Calculated properties

Crystal, Symmetry, Method, Remark, Atomic volume [Å3/atom]
HfVGe2, Imm2, MS-PBEl, doubtful: the cell isn't fully relaxed, 17.6